{"formula": "Ge2SSe", "case": "two-dimensional structure, +1% biaxial strain in its plane", "xc": "PBE", "remark": "doubtful", "electron effective mass m* [m0]": 0.20}
{"formula": "SnSi2O6", "sg": "C2, No. 5", "case": "-0.8% biaxial strain in the (001) plane", "xc": "PBEsol", "electron effective mass m* [m0]": 0.56}
{"formula": "B1 NaI", "case": "-4.5% uniaxial strain along [111]", "xc": "PBE+D3", "electron effective mass m* [m0]": 0.27}
{"formula": "Hf3SnS8", "sg": "P-3m1, No. 164", "case": "+2% biaxial strain in the (0001) plane", "xc": "PBE+D3(BJ)", "electron effective mass m* [m0]": 0.59}
{"formula": "4H-ZnS", "sg": "P63mc, No. 186", "experiment": "ZnS (phase not stated): electron mass 0.27 m_e (300 K, zincblende and wurtzite not distinguished)", "xc": "PBEsol", "electron effective mass m* [m0]": 0.17}
{"formula": "KZnLaH6", "sg": "P3m1, No. 156", "xc": "PBE+U", "electron effective mass m* [m0]": 0.56}
{"formula": "SnSiO4", "sg": "Imm2", "case": "at 7.5 GPa", "xc": "PBE", "electron effective mass m* [m0]": 0.56}
{"formula": "Cu4Al3GaO8", "sg": "P-3m1, No. 164", "xc": "BLYP+U", "electron effective mass m* [m0]": 0.69}
{"formula": "ScInO3", "sg": "R32, No. 155", "case": "+1% biaxial strain in the (0001) plane", "xc": "PBE", "electron effective mass m* [m0]": 0.34}
{"formula": "MgZnO2", "sg": "R-3m, No. 166", "case": "-1% biaxial strain in the (0001) plane", "xc": "RPBE", "electron effective mass m* [m0]": 0.27}
{"formula": "CuTe2I", "sg": "P21/c, No. 14", "case": "+4.5% shear strain between [001] and [010]", "xc": "PBE+D3(BJ)", "remark": "doubtful: it relaxed to a cell whose proportions differ from the given one's by over 8%", "electron effective mass m* [m0]": 0.44}
{"formula": "Lu3CuS3Te2", "sg": "P-62m, No. 189", "case": "+3% biaxial strain in the (10-10) plane", "xc": "PBE", "electron effective mass m* [m0]": 0.55}
{"formula": "AlBN2", "sg": "Cm", "case": "+0.5% biaxial strain in the (001) plane", "xc": "PW91", "electron effective mass m* [m0]": 0.76}
{"formula": "ZrTiO4", "sg": "P-4m2", "case": "at 4 GPa", "xc": "PBEsol", "remark": "doubtful", "electron effective mass m* [m0]": 0.97}
{"formula": "AlB7N8", "sg": "P-6m2, No. 187", "case": "at 6 GPa", "xc": "PBE+D3(BJ)", "electron effective mass m* [m0]": 0.46}
{"formula": "Sn3SiGe5C9", "sg": "P31m, No. 157", "case": "+1% biaxial strain in the (0001) plane", "xc": "PBEsol", "electron effective mass m* [m0]": 0.32}